Simulation summary

## Mg3 P2 (C2/m)
SOGGA11 results
hole effective mass (harmonic mean over directions): 0.472 mₑ

## Ge7 Se4 Sn1 Te4 (Pm)
r2SCAN+rVV10 results
hole effective mass (harmonic mean over directions): 0.388 mₑ

## Ba1 Bi1 Li1 (P6$_3$/mmc), +3.6% shear strain between [0001] and [1-100]
PBEsol results
hole effective mass (harmonic mean over directions): 0.109 mₑ
elastic strain energy: 3.393 meV/atom
shear stress component: 0.931 GPa

## Mg7 S5 Se2 (R$\bar{3}$m), -0.8% biaxial strain in the (0001) plane
r2SCAN results
hole effective mass (harmonic mean over directions): 0.549 mₑ
elastic strain energy: 1.335 meV/atom
⟨σ$_∥$⟩ (tension positive): -1.416 GPa

## Fr3 Lu2 S6 Y1 (C2/m)
r2SCAN results
hole effective mass (harmonic mean over directions): 0.592 mₑ

## C5H5ClIAs (P21/m)
r2SCAN results
remark: doubtful
hole effective mass (harmonic mean over directions): 3.479 mₑ

## C$_8$H$_7$ClO$_2$Ru (P$\bar{1}$)
r2SCAN+rVV10 results
remark: doubtful
hole effective mass (harmonic mean over directions): 7.358 mₑ

## C6H6Se4 (P21), at 1 GPa
r2SCAN+D3(BJ) results
hole effective mass (harmonic mean over directions): 1.615 mₑ

## C$_7$H$_6$N$_2$ (P2$_1$), at 0.5 GPa
r2SCAN results
remark: doubtful
hole effective mass (harmonic mean over directions): 5.928 mₑ

## O8 Ti1 Zr3 (I$\bar{4}$2m)
PBEsol results
hole effective mass (harmonic mean over directions): 1.583 mₑ

## Cd4 O1 S3 (Pmn2$_1$)
r2SCAN results
hole effective mass (harmonic mean over directions): 0.391 mₑ

## CaRuO4 (I41/amd), -3% biaxial strain in the (001) plane
r2SCAN results
hole effective mass (harmonic mean over directions): 2.926 mₑ
largest local magnetic moment (spin contribution): 1.069 μ_B
⟨σ$_∥$⟩ (tension positive): -5.081 GPa

## Br2 Ge1 La2 (R$\bar{3}$m), on the lattice of La2SnBr2
optB88-vdW results
hole effective mass (harmonic mean over directions): 0.693 mₑ

## CsIBr (C2/m), C2/m order with 100% unlike pairs
PBEsol results
remark: doubtful
hole effective mass (harmonic mean over directions): 1.362 mₑ

## Al7 As2 P1 Sb4 (R3m), at 2 GPa
r2SCAN+D4 results
hole effective mass (harmonic mean over directions): 0.299 mₑ

## LiGe2P3 (Cc)
LDA results
hole effective mass (harmonic mean over directions): 0.234 mₑ
energy relative to the ordered Imm2 structure: -7.925 meV/atom

## Br3 C1 F3 Ge1 (C2/m), at 1 GPa
rVV10 results
hole effective mass (harmonic mean over directions): 1.695 mₑ

## HgCoC4N4Se4 (I-4)
HSE06 results
hole effective mass (harmonic mean over directions): 4.126 mₑ
largest local magnetic moment (spin contribution): 2.603 μ_B

## As2 Ba1 Ge1 Sr1 (P2$_1$), +1.5% biaxial strain in the (001) plane
r2SCAN results
hole effective mass (harmonic mean over directions): 0.783 mₑ
elastic strain energy: 3.392 meV/atom
⟨σ$_∥$⟩ (tension positive): 1.250 GPa

## AgBi3O6 (P2/m), on the lattice of CuBi3O6
optB88-vdW+U results
remark: doubtful
hole effective mass (harmonic mean over directions): 3.142 mₑ

## Cl5 H1 Si2 (P2$_1$/c), at 1 GPa
r2SCAN+D3(BJ)-ATM results
hole effective mass (harmonic mean over directions): 2.500 mₑ

## Ga3 In2 P4 Sb1 (Cm), -2.4% uniaxial strain along [010]
GAM results
remark: doubtful
hole effective mass (harmonic mean over directions): 0.186 mₑ

## delafossite ScCuO$_2$ (R$\bar{3}$m)
PBEsol+U results
remark: doubtful
hole effective mass (harmonic mean over directions): 1.790 mₑ

## Ge1 O6 Ta1 Y1 (P312), -3% biaxial strain in the (0001) plane
mBJ results
remark: doubtful
hole effective mass (harmonic mean over directions): 2.479 mₑ

## Bi2WO6 (Aea2), -2% biaxial strain in the (100) plane
PBEsol results
hole effective mass (harmonic mean over directions): 4.969 mₑ
elastic strain energy: 4.636 meV/atom
⟨σ$_∥$⟩ (tension positive): -2.795 GPa

## La1 O4 Rb2 Y1 (P2/m)
r2SCAN results
hole effective mass (harmonic mean over directions): 1.147 mₑ
G$_{VRH}$: 43.30 GPa
E$_{Hill}$: 109.8 GPa
VRH Poisson's ratio: 0.268
v$_L$ (polycrystal): 5.119 km s⁻¹

## Ca2 O8 Sc1 Y3 (Cm)
r2SCAN results
remark: doubtful
hole effective mass (harmonic mean over directions): 1.403 mₑ

## As2 K1 Mg4 P1 (P4/mmm), at 4 GPa
GLLB-SC results
remark: doubtful
hole effective mass (harmonic mean over directions): 0.612 mₑ

## C$_4$H$_5$N$_3$O$_2$ (P1), at 4 GPa
r2SCAN+D3(BJ) results
hole effective mass (harmonic mean over directions): 1.518 mₑ

## C1 Na1 O5 Pu1 (P6$_3$/mmc), +3.6% biaxial strain in the (11-20) plane
PBEsol results
hole effective mass (harmonic mean over directions): 9.249 mₑ
largest local magnetic moment (spin contribution): 2.365 μ_B
elastic strain energy: 7.851 meV/atom
⟨σ$_∥$⟩ (tension positive): 2.566 GPa

## Mn2 O6 Ti1 Zn1 (R3)
HSE06 results
hole effective mass (harmonic mean over directions): 3.103 mₑ
largest local magnetic moment (spin contribution): 4.320 μ_B

## C4H10Se (P21), at 2 GPa
r2SCAN+D3(BJ) results
hole effective mass (harmonic mean over directions): 3.154 mₑ